Simulation summary

Compound & Case & Method & Remark & As 3d5/2 CLS relative to the substrate component [eV] & As 3d5/2 CLS in the initial-state approximation, relative to the substrate peak [eV] & Core-hole screening contribution to the As 3d5/2 BE shift relative to the substrate signal [eV] \\
\hline
clean GaAs(110) surface & As atom (bonded to 3 H, and to Ga of the surface) of intact adsorbed AsH3, adsorbed at an areal density of 0.74/nm² & r²SCAN ΔSCF on r²SCAN+rVV10 geometries & its lab check passed, but had no case like this & 2.46 & 1.21 & 1.25 \\